Within ωB97M-V//ωB97X-D3(BJ), the gas-phase dissociation PtCl2(PMe3)⁺ → PtCl(PMe3) + Cl⁺ (remark: not checked against measurements; includes a large, rough spin-orbit shift) is found to have a dissociation energy at 0 K of 8.19 eV.

the gas-phase dissociation YCl2(OtBu)⁻ → YCl2 + OtBu⁻ was studied in ωB97M-V//ωB97X-D3(BJ) (remark: not checked against measurements), where its dissociation energy at 0 K equals 4.42 eV.

the gas-phase dissociation Co(CO)(NO)(thf)⁺ → Co(CO)(NO)⁺ + THF (thf: tetrahydrofuran) was studied in ωB97M-V//ωB97X-D3(BJ) (remark: not checked against measurements; spin-contaminated), where its dissociation energy at 0 K equals 1.92 eV.

the gas-phase dissociation CrCp(NH2)⁻ → Cr(NH2)⁻ + Cp was studied in ωB97M-V//ωB97X-D3(BJ) (remark: not checked against measurements), where its dissociation energy at 0 K equals 3.14 eV.

the gas-phase dissociation Y(OH)(OEt)2⁻ → Y(OEt)2⁻ + OH was studied in ωB97M-V//ωB97X-D3(BJ) (remark: not checked against measurements), where its dissociation energy at 0 K equals 4.83 eV.

Within ωB97M-V//ωB97X-D3(BJ), the gas-phase dissociation GaMe2(iPr-amd)⁺ → GaMe(iPr-amd) + CH3⁺ (iPr-amd: N,N'-diisopropylacetamidinato) (remark: not checked against measurements) is found to have a dissociation energy at 0 K of 5.86 eV.

Within ωB97M-V//ωB97X-D3(BJ), the gas-phase dissociation AsCl2(hmds)⁺ → AsCl2 + hmds⁺ (rearranged) (hmds: bis(trimethylsilyl)amido) (remark: not checked against measurements) is found to have a dissociation energy at 0 K of 0.17 eV.

the gas-phase dissociation WOCl4(py)⁻ → WOCl3(py)⁻ + Cl (py: pyridine) was studied in ωB97M-V//ωB97X-D3(BJ) (remark: not checked against measurements; far from the other functionals), where its dissociation energy at 0 K equals 3.85 eV.

Within ωB97M-V//ωB97X-D3(BJ), the gas-phase dissociation SbCl2(NiPr2)⁻ → SbCl2 + NiPr2⁻ (remark: not checked against measurements) is found to have a dissociation energy at 0 K of 3.06 eV.

the gas-phase dissociation Ge(dmae)2⁻ (rearranged) → Ge(dmae) + dmae⁻ (dmae: 2-dimethylaminoethoxo) was studied in ωB97M-V//ωB97X-D3(BJ) (remark: not checked against measurements; the ion is at best metastable), where its dissociation energy at 0 K equals 1.79 eV.

Within ωB97M-V//ωB97X-D3(BJ), the gas-phase dissociation PMe2(tBu)⁺ → PMe(tBu)⁺ + CH3 (remark: not checked against measurements) is found to have a dissociation energy at 0 K of 2.80 eV.

Within ωB97M-V//ωB97X-D3(BJ), the gas-phase dissociation Ti(OMe)3(OSiMe3)⁻ → Ti(OMe)2(OSiMe3)⁻ + OCH3 (remark: not checked against measurements) is found to have a dissociation energy at 0 K of 4.23 eV.

the gas-phase dissociation TeH(OtBu)⁻ → Te(OtBu)⁻ + H was studied in ωB97M-V//ωB97X-D3(BJ) (remark: not checked against measurements), where its dissociation energy at 0 K equals 1.50 eV.

Within ωB97M-V//ωB97X-D3(BJ), the gas-phase dissociation HfCl3(hmds)⁺ → HfCl3 + hmds⁺ (rearranged) (hmds: bis(trimethylsilyl)amido) (remark: not checked against measurements) is found to have a dissociation energy at 0 K of 1.85 eV.

Within ωB97M-V//ωB97X-D3(BJ), the gas-phase dissociation SbH2(NEt2)⁻ → SbH(NEt2) + H⁻ (remark: not checked against measurements; the ion is at best metastable) is found to have a dissociation energy at 0 K of 1.62 eV.

the gas-phase dissociation Hf(CF3)(NMe2)3⁺ (rearranged) → Hf(CF3)(NMe2)2 + NMe2⁺ (rearranged) was studied in ωB97M-V//ωB97X-D3(BJ) (remark: not checked against measurements), where its dissociation energy at 0 K equals 4.06 eV.

the gas-phase dissociation Co(CO)(NO)(thf)⁻ (in loosely held pieces) → Co(CO)(NO)⁻ + THF (thf: tetrahydrofuran) was studied in ωB97M-V//ωB97X-D3(BJ) (remark: not checked against measurements; spin-contaminated), where its dissociation energy at 0 K equals 0.31 eV.

Within ωB97M-V//ωB97X-D3(BJ), the gas-phase dissociation AsMe2(SiMe3)⁺ → AsMe2 + SiMe3⁺ (remark: not checked against measurements) is found to have a dissociation energy at 0 K of 1.62 eV.

the gas-phase dissociation ScCp2(SH)⁻ → ScCp2⁻ + SH was studied in ωB97M-V//ωB97X-D3(BJ) (remark: not checked against measurements; a ground state's spin is unsure), where its dissociation energy at 0 K equals 4.54 eV.

the gas-phase reaction PCl2(NiPr2)⁻ → PCl(NiPr2) + Cl⁻ was studied in ωB97M-V//ωB97X-D3(BJ) (remark: not checked against measurements), where its dissociation energy at 0 K equals 0.77 eV.

the gas-phase dissociation CoH(cod)⁻ → CoH⁻ + cod (cod: 1,5-cyclooctadiene) was studied in ωB97M-V//ωB97X-D3(BJ) (remark: not checked against measurements; spin-contaminated; a ground state's spin is unsure), where its dissociation energy at 0 K equals 1.42 eV.

Within ωB97M-V//ωB97X-D3(BJ), the gas-phase dissociation Sn(NMe2)3⁺ → Sn(NMe2)2 + NMe2⁺ (rearranged) (remark: not checked against measurements) is found to have a dissociation energy at 0 K of 0.26 eV.

Within ωB97M-V//ωB97X-D3(BJ), the gas-phase dissociation ZrH(iPr)3⁺ (rearranged) → ZrH(iPr)2⁺ (rearranged) + iPr (remark: not checked against measurements) is found to have a dissociation energy at 0 K of 1.04 eV.

Within ωB97M-V//ωB97X-D3(BJ), the gas-phase dissociation WCl5(py)⁺ → WCl5 + pyridine⁺ (py: pyridine) (remark: not checked against measurements; far from the other functionals) is found to have a dissociation energy at 0 K of 2.36 eV.

the gas-phase dissociation MnCp(C2Me2)(CO)⁺ → Mn(C2Me2)(CO) + Cp⁺ (C2Me2: 2-butyne) was studied in ωB97M-V//ωB97X-D3(BJ) (remark: not checked against measurements; a ground state's spin is unsure; spin-contaminated), where its dissociation energy at 0 K equals 5.43 eV.

the gas-phase dissociation Fe(cod)⁻ → Fe⁻ + cod (cod: 1,5-cyclooctadiene) was studied in ωB97M-V//ωB97X-D3(BJ) (remark: not checked against measurements; a ground state's spin is unsure; spin-contaminated; more diffuse functions might bind the anion more), where its dissociation energy at 0 K equals 0.62 eV.

Within ωB97M-V//ωB97X-D3(BJ), the gas-phase dissociation MnCp(CO)(PF3)⁺ → MnCp(CO) + PF3⁺ (remark: not checked against measurements; a ground state's spin is unsure) is found to have a dissociation energy at 0 K of 5.66 eV.

Within ωB97M-V//ωB97X-D3(BJ), the gas-phase fragmentation [MgCl(NiPr2)]⁺ → [MgCl]⁺ + NiPr2 (remark: not checked against measurements) is found to have a dissociation energy at 0 K of 3.45 eV.

elimination of neutral CO from gaseous InF3(CO)⁻ (a loosely bound anionic complex) to form InF3⁻ was studied in ωB97M-V//ωB97X-D3(BJ) (remark: not checked against measurements), where its dissociation energy at 0 K equals 0.13 eV.

the gas-phase dissociation TiH(vinyl)3⁺ (rearranged) → Ti(vinyl)3 + H⁺ was studied in ωB97M-V//ωB97X-D3(BJ) (remark: not checked against measurements; unsure, as CCSD(T) disagrees), where its dissociation energy at 0 K equals 10.23 eV.

the gas-phase dissociation Hf(allyl)(NMe2)3⁻ → Hf(NMe2)3⁻ + allyl was studied in ωB97M-V//ωB97X-D3(BJ) (remark: not checked against measurements), where its dissociation energy at 0 K equals 3.06 eV.

the gas-phase dissociation BCl2(NMe2)⁺ → BCl2 + NMe2⁺ (rearranged) was studied in ωB97M-V//ωB97X-D3(BJ) (remark: not checked against measurements), where its dissociation energy at 0 K equals 2.08 eV.